Simulation summary

When a neutral As interstitial in yttrium scandium arsenide (Y₂ScAs₂) (P4/mbm) (30-atom host supercell) is calculated with HLE17, the electronic DOS in a window of about ±0.4 eV centered on the Fermi energy is 0.700 states/eV per atom.
When a Sn substitutional on Bi in Cu₂InBi₂Se₂O₄ (I4/mmm) (site fraction 1/8) is calculated with HSE06, the electronic DOS in a window of about ±0.4 eV centered on the Fermi energy is 0.169 states/eV per atom.
When a neutral Sc-on-Ag antisite in ScPtAg intermetallic (P4/nmm) (24-atom host supercell) is calculated with HSE06, the electronic DOS in a window of about ±0.4 eV centered on the Fermi energy is 0.444 states/eV per atom.
When a neutral Ni-on-Mg antisite (next to 3 Hf, 1 Mg and 12 Ni) in Mg3HfNi8 (Cm) (36-atom cell) is calculated with BEEF-vdW, the electronic DOS in a window of about ±0.4 eV centered on the Fermi energy is 0.945 states/eV per atom.
We ran OFR2 on a Cd substitutional on Al in MgPt₉Al₂ intermetallic (P4/mmm) (site fraction 1/8) and found that its electronic DOS in a window of about ±0.4 eV centered on the Fermi energy is 0.672 states/eV per atom.
When Y₄Hf₂As₃P₃ (Cm) is calculated with r²SCAN, the electronic DOS in a window of about ±0.4 eV centered on the Fermi energy is 0.254 states/eV per atom and the ΔH_mix relative to Y₂HfP₃ (P-3m1) and Y₂HfAs₃ (P-3m1) is 7.847 meV per atom.
We ran vdW-DF-cx on a Zn substitutional on Ga in Ba₄SrGaAl₅ intermetallic (P-6m2) (site fraction 1/4) and found that its electronic DOS in a window of about ±0.4 eV centered on the Fermi energy is 0.650 states/eV per atom.
When a neutral Bi interstitial in calcium bismuth antimonide (Ca₂BiSb) (R3m) (32-atom host supercell) is calculated with optB88-vdW, the electronic DOS in a window of about ±0.4 eV centered on the Fermi energy is 0.292 states/eV per atom.
When a neutral Sc interstitial in Sc₂AuGa₃ intermetallic (P3m1) (36-atom host supercell) is calculated with r²SCAN, the electronic DOS in a window of about ±0.4 eV centered on the Fermi energy is 0.366 states/eV per atom.
We ran r²SCAN on a Rh substitutional on Co (12-fold site) in chromium cobalt arsenide (CrCo₅As) (P4/mmm) (site fraction 1/20) (remark: doubtful) and found that its electronic DOS in a window of about ±0.4 eV centered on the Fermi energy is 0.936 states/eV per atom, its spin polarisation near the Fermi level is -75.13 %, its total spin magnetic moment of the cell is 7.876 μ_B and its largest atomic spin magnetic moment is 2.655 μ_B.
When a neutral In interstitial in Ca₂AgIn₅ intermetallic (I4/mmm) (32-atom host supercell) is calculated with MS-PBEl, the electronic DOS in a window of about ±0.4 eV centered on the Fermi energy is 0.412 states/eV per atom.
We ran r²SCAN on a Ga substitutional on Al (next to 6 Al and 6 Cu) in NiCu₂Al₂ intermetallic (R3m) (site fraction 1/14) and found that its electronic DOS in a window of about ±0.4 eV centered on the Fermi energy is 0.471 states/eV per atom.
When a Mg substitutional on Ca in BaSrCaFeO₆ (F-43m) (site fraction 1/4) is calculated with HSE06, the electronic DOS in a window of about ±0.4 eV centered on the Fermi energy is 0.217 states/eV per atom, the spin polarisation near the Fermi level is -78.19 %, the total spin magnetic moment of the cell is 16 μ_B and the largest atomic spin magnetic moment is 2.670 μ_B.
We ran vdW-DF-cx on neutral H at an interstitial site in Al₃BN₂P₂ (P3m1) (32-atom host supercell) and found that its electronic DOS in a window of about ±0.4 eV centered on the Fermi energy is 0.053 states/eV per atom.
When an In substitutional on Al in MgZnGaAl₂ intermetallic (I4mm) (site fraction 1/10) is calculated with AM05, the electronic DOS in a window of about ±0.4 eV centered on the Fermi energy is 0.241 states/eV per atom.
When Ti7AgC8 (Fmmm) (close pair) is calculated with GGA-PBEsol, the electronic DOS in a window of about ±0.4 eV centered on the Fermi energy is 0.280 states/eV per atom and the energy change ΔE on forming the pair from isolated defects is -0.105 eV.
When Al substituting for Si in Hf4SiN2 (Cmcm) (1 in 4) is calculated with HSE06, the electronic DOS in a window of about ±0.4 eV centered on the Fermi energy is 0.313 states/eV per atom.
We ran r²SCAN+SOC on a neutral Ru interstitial in Y₈Ru intermetallic (P-62m) (27-atom host supercell) and found that its electronic DOS in a window of about ±0.4 eV centered on the Fermi energy is 1.129 states/eV per atom.
We ran r²SCAN+SOC on a W substitutional on Ta in Ta₃Sn intermetallic (Pm-3n) (site fraction 1/24) and found that its electronic DOS in a window of about ±0.4 eV centered on the Fermi energy is 0.911 states/eV per atom.
We ran HSE06 on a Ga substitutional on Al in hafnium tantalum aluminum carbide (Hf₂Ta₂AlC₃) (P6₃/mmc) (12.5% Ga doping) and found that its electronic DOS in a window of about ±0.4 eV centered on the Fermi energy is 0.210 states/eV per atom.
We ran optB88-vdW on cubic BaNbO₃ and found that its electronic DOS in a window of about ±0.4 eV centered on the Fermi energy is 0.251 states/eV per atom.
We ran r²SCAN on indium iron iridium oxide (InFeIr₂O₇) (Imma) (remark: not the ground state; doubtful) and found that its electronic DOS in a window of about ±0.4 eV centered on the Fermi energy is 0.401 states/eV per atom, its spin polarisation near the Fermi level is 40.16 %, its largest atomic spin magnetic moment is 3.938 μ_B and its ΔH_mix relative to In₂Ir₂O₇ (Fd-3m) and Fe₂Ir₂O₇ (Fd-3m) is -10.83 meV per atom.
When the neutral Pd vacancy in MgLa₂Pd₂ intermetallic (P4/mbm) (30-atom host supercell) is calculated with GGA-PBEsol, the electronic DOS in a window of about ±0.4 eV centered on the Fermi energy is 0.733 states/eV per atom.
We ran HSE06 on Hg substituting for Cu in CuHf2Bi3 (P-4m2) (1 in 4) and found that its electronic DOS in a window of about ±0.4 eV centered on the Fermi energy is 0.429 states/eV per atom.